[r²SCAN] NaZnP [P4/nmm] (remark: without LO-TO splitting): highest Γ-point phonon frequency = 301 cm^-1